{"compound": "low-density amorphous InGaZnO4 (5.24 g/cm³)", "system": "metal with the most spin at an O vacancy holding one H (charge 0; with one electron trapped on metals)", "method": "HSE06 on r2SCAN geometries", "remark": "not checked against measurements; a learned potential made the glass; this method's Ga and In couplings were 30 to 70% too small in two measured radicals; the isotropic part lacks core polarization; such forms are almost never the stable ones; most sites may ionize in a larger cell; some sites aren't minima in HSE06", "isotropic ⁶⁹Ga hyperfine coupling (mean over 5 sites where that is Ga) [MHz]": 1923, "isotropic ⁶⁹Ga hyperfine coupling (lowest of 5 sites where that is Ga) [MHz]": 911, "isotropic ⁶⁹Ga hyperfine coupling (highest of 5 sites where that is Ga) [MHz]": 4183, "scatter (1σ) of the isotropic ⁶⁹Ga hyperfine coupling (over 5 sites where that is Ga) [MHz]": 1318}
{"compound": "pristine Mo(110)", "system": "surface Mo atom (bonded to H and 10 Mo, and to C of the adsorbate; level with the adsorbate-free surface's top heavy atom; one of 4 alike) beside intact adsorbed HfCp2Me2, adsorbate coverage of 0.89 per nm²", "method": "r2SCAN ΔSCF on r2SCAN+rVV10 geometries", "remark": "its lab check passed, but had no case like this; partly dissociated, with a bond stretched by over 18%; at best metastable, as a reacted form is lower", "BE(Mo 3d5/2) relative to the Fermi edge with single-line experimental calibration [eV]": 227.74, "Mo 3d5/2 chemical shift referenced to the substrate's own Mo 3d5/2 line [eV]": -0.16, "initial-state contribution to the Mo 3d5/2 core-level shift relative to the substrate peak [eV]": -0.05, "final-state (screening) contribution to the Mo 3d5/2 binding energy shift from the substrate line [eV]": -0.11}
{"compound": "rutile TiO2 with 1 Ga for Ti and 1 V for Ti in 8 formula units", "system": "lowest arrangement found, stress-free, space group P1, the ideal rutile cell's axes a ≤ b, single domain at 0 K and fixed strain", "method": "LDA", "remark": "the same calculation in r2SCAN+rVV10 missed its lab check; the cell is polar, so this may be a frozen ferroelectric's response; undoped rutile TiO2 comes out much too soft", "average static dielectric constant": 66.1, "a-axis static dielectric constant": 60.8, "εb(0)": 66.1, "εc(0)": 71.3}
{"compound": "β-Si3N4(0001) with mixed NH2 (6.0 per nm²) and NH (6.0 per nm²) termination", "system": "reaction N-H* + WCl5 → N-WCl4* + HCl (first ligand exchange), A = 1.50 nm² per surface cell", "method": "HSE06-D3(BJ)//r2SCAN+rVV10", "remark": "not checked against measurements; other bonds change too", "reaction energy ΔE, separated reactants → separated products [eV]": -2.11}